Simulation summary

Task: estimate the r²SCAN result for a Zn atom (bonded to 4 O; 3.02 Å from the defect) at interstitial H (charge +1; as a hydroxyl; nearest metals Zn at 2.5 Å, Ga at 2.7 Å, In at 2.8 Å, Zn at 3.0 Å and Zn at 3.1 Å) in amorphous 1:3:6 indium-gallium-zinc oxide (remark: not checked against measurements; a learned potential made the glass; without the cell's charged background, about 0.2 eV higher per unit of positive charge; with the core hole its sign may differ).
Answer: initial-state Zn 1s core-level shift (CLS) from the mean Zn binding energy in the defect-free film 0.28 eV and initial-state chemical shift of the Zn 1s XPS binding energy from the same atom's defect-free value -0.16 eV

Q: What does r²SCAN give for a Zn atom (bonded to 4 O; 3.67 Å from the defect) at an O vacancy (charge +2; the missing O was bonded to 1 Ga and 3 Zn; nearest metals Zn at 1.7 Å, Zn at 2.4 Å, Ga at 2.4 Å, Zn at 3.0 Å and Ga at 3.3 Å) in amorphous In-Ga-Zn oxide (In:Ga:Zn = 1:1:2) (remark: not checked against measurements; a learned potential made the glass; includes a lasting rearrangement of the glass; without the cell's charged background, about 0.2 eV higher per unit of positive charge; with the core hole its sign may differ)?
A: The initial-state Zn 1s core-level shift (CLS) from the mean Zn binding energy in the defect-free film is -0.27 eV and the initial-state chemical shift of the Zn 1s XPS binding energy from the same atom's defect-free value is 0.07 eV.

Task: estimate the r²SCAN result for a Zn atom (bonded to 4 O; 3.96 Å from the defect) at an O vacancy with one H 4.0 Å away (charge -1; as H on metal; the missing O was bonded to 1 Ga and 2 Zn; the metals nearest to the vacant site are Zn at 1.4 Å, Zn at 1.7 Å, Ga at 2.1 Å, Ga at 3.1 Å and Zn at 3.2 Å) in amorphous GaZnO_x (Ga/Zn = 1/2) (remark: not checked against measurements; a learned potential made the glass; metals trap two of the electrons, and in HSE06 such forms are almost never as stable as charge +1; without the cell's charged background, about 0.2 eV higher per unit of positive charge; with the core hole its sign may differ).
Answer: initial-state Zn 1s core-level shift (CLS) from the mean Zn binding energy in the defect-free film -0.74 eV and initial-state chemical shift of the Zn 1s XPS binding energy from the same atom's defect-free value 0.04 eV

Q: What does r²SCAN give for a Zn atom (bonded to 4 O; 3.77 Å from the defect) at interstitial H (charge +1; as a hydroxyl; nearest metals Zn at 2.3 Å, Ga at 2.5 Å, Ga at 2.6 Å, In at 2.6 Å and In at 2.9 Å) in amorphous 2:1:3 indium-gallium-zinc oxide (remark: not checked against measurements; a learned potential made the glass; without the cell's charged background, about 0.2 eV higher per unit of positive charge; with the core hole its sign may differ)?
A: The initial-state Zn 1s core-level shift (CLS) from the mean Zn binding energy in the defect-free film is 0.13 eV and the initial-state chemical shift of the Zn 1s XPS binding energy from the same atom's defect-free value is 0.02 eV.

Q: What does r²SCAN give for a Zn atom (bonded to 4 O; 3.75 Å from the defect) at interstitial H (charge -1; as H on metal; nearest metals Zn at 1.6 Å, Zn at 1.7 Å, Zn at 2.8 Å, Zn at 3.1 Å and Zn at 3.2 Å) in amorphous InZnO_x (In/Zn = 1/3) (remark: not checked against measurements; a learned potential made the glass; usually not the lowest form at this charge; includes a lasting rearrangement of the glass; without the cell's charged background, about 0.2 eV higher per unit of positive charge; with the core hole its sign may differ)?
A: The initial-state Zn 1s core-level shift (CLS) from the mean Zn binding energy in the defect-free film is 0.11 eV and the initial-state chemical shift of the Zn 1s XPS binding energy from the same atom's defect-free value is 0.42 eV.

Task: estimate the r²SCAN result for a Zn atom (bonded to 4 O; 3.58 Å from the defect) at an O vacancy holding one H (charge +1; as H on metal; the missing O was bonded to 1 In and 2 Zn; nearest metals Zn at 1.7 Å, Zn at 1.9 Å, In at 2.2 Å, Zn at 3.3 Å and Zn at 3.5 Å) in amorphous InZnO_x (In/Zn = 1/1) (remark: not checked against measurements; a learned potential made the glass; without the cell's charged background, about 0.2 eV higher per unit of positive charge; with the core hole its sign may differ).
Answer: initial-state Zn 1s core-level shift (CLS) from the mean Zn binding energy in the defect-free film 0.17 eV and initial-state chemical shift of the Zn 1s XPS binding energy from the same atom's defect-free value 0.07 eV

Task: estimate the r²SCAN result for a Zn atom (bonded to 4 O; 2.42 Å from the defect) at interstitial H (charge +1; as a hydroxyl; nearest metals Ga at 2.3 Å, Zn at 2.4 Å, Zn at 2.5 Å, Zn at 2.7 Å and Ga at 2.9 Å) in amorphous In-Ga-Zn oxide (In:Ga:Zn = 1:3:2) (remark: not checked against measurements; a learned potential made the glass; includes a lasting rearrangement of the glass; without the cell's charged background, about 0.2 eV higher per unit of positive charge; with the core hole its sign may differ).
Answer: initial-state Zn 1s core-level shift (CLS) from the mean Zn binding energy in the defect-free film 0.55 eV and initial-state chemical shift of the Zn 1s XPS binding energy from the same atom's defect-free value 0.36 eV

Q: What does r²SCAN give for a Zn atom (bonded to 4 O; 3.13 Å from the defect) at interstitial H (charge +1; as a hydroxyl; nearest metals Zn at 2.4 Å, In at 2.5 Å, In at 2.6 Å, In at 2.7 Å and In at 3.0 Å) in amorphous 5:1:6 indium-gallium-zinc oxide (remark: not checked against measurements; a learned potential made the glass; the structure isn't a minimum in HSE06; without the cell's charged background, about 0.2 eV higher per unit of positive charge; with the core hole its sign may differ)?
A: The initial-state Zn 1s core-level shift (CLS) from the mean Zn binding energy in the defect-free film is 0.35 eV and the initial-state chemical shift of the Zn 1s XPS binding energy from the same atom's defect-free value is 0.12 eV.

Task: estimate the r²SCAN result for a Zn atom (bonded to 3 O; to 4 O without the defect; 2.02 Å from the defect) at an O vacancy (charge 0; the missing O was bonded to 4 Zn; nearest metals Zn at 1.6 Å, Zn at 1.7 Å, Zn at 1.7 Å, Zn at 2.0 Å and Zn at 3.1 Å) in amorphous GaZnO_x (Ga/Zn = 1/5) (remark: not checked against measurements; a learned potential made the glass; with the core hole its sign may differ).
Answer: initial-state Zn 1s core-level shift (CLS) from the mean Zn binding energy in the defect-free film 0.58 eV and initial-state chemical shift of the Zn 1s XPS binding energy from the same atom's defect-free value 0.86 eV

Q: What does r²SCAN give for a Zn atom (bonded to 4 O; 3.79 Å from the defect) at interstitial H (charge +1; as a hydroxyl; nearest metals Zn at 2.3 Å, Zn at 2.4 Å, In at 2.5 Å, In at 2.7 Å and Zn at 2.9 Å) in amorphous InZnO_x (In/Zn = 1/5) (remark: not checked against measurements; a learned potential made the glass; without the cell's charged background, about 0.2 eV higher per unit of positive charge; with the core hole its sign may differ)?
A: The initial-state Zn 1s core-level shift (CLS) from the mean Zn binding energy in the defect-free film is 0.52 eV and the initial-state chemical shift of the Zn 1s XPS binding energy from the same atom's defect-free value is 0.04 eV.

Task: estimate the r²SCAN result for a Zn atom (bonded to 5 O; to 4 O without the defect; 3.88 Å from the defect) at an O vacancy (charge 0; the missing O was bonded to 1 In, 1 Ga and 1 Zn; nearest metals Zn at 1.5 Å, In at 1.6 Å, Ga at 2.6 Å, Ga at 3.3 Å and In at 3.7 Å) in melt-quenched amorphous InGaZnO4 (quench rate 3 K/ps) (remark: not checked against measurements; a learned potential made the glass; with the core hole its sign may differ).
Answer: initial-state Zn 1s core-level shift (CLS) from the mean Zn binding energy in the defect-free film -0.46 eV and initial-state chemical shift of the Zn 1s XPS binding energy from the same atom's defect-free value -0.46 eV

Q: What does r²SCAN give for a Zn atom (bonded to 5 O; 3.71 Å from the defect) at interstitial H (charge -1; as H on metal; nearest metals Zn at 1.6 Å, In at 1.8 Å, Zn at 2.3 Å, Zn at 3.3 Å and In at 3.4 Å) in amorphous InZnO_x (In/Zn = 1/2) (remark: not checked against measurements; a learned potential made the glass; usually not the lowest form at this charge; without the cell's charged background, about 0.2 eV higher per unit of positive charge; with the core hole its sign may differ)?
A: The initial-state Zn 1s core-level shift (CLS) from the mean Zn binding energy in the defect-free film is -0.30 eV and the initial-state chemical shift of the Zn 1s XPS binding energy from the same atom's defect-free value is -0.14 eV.